Computed values

ZrN (100) surface, bare before adsorption, with 14.3 × 10¹⁴ O atoms/cm² adsorbed (lateral cell area of 0.84 nm²) was studied in r²SCAN+rVV10 (remark: a rebuilt layer, which a real surface needn't reach; from a provisional projection; the slab may be too thin), where its ICOHP before modification, averaged over the intact back bonds between N and lifted surface Zr bound to 4 added O equals -3.58 eV and its ICOHP_avg of retained Zr–N back bonds following the modification step (lifted surface Zr coordinated by 4 introduced O) equals -3.78 eV.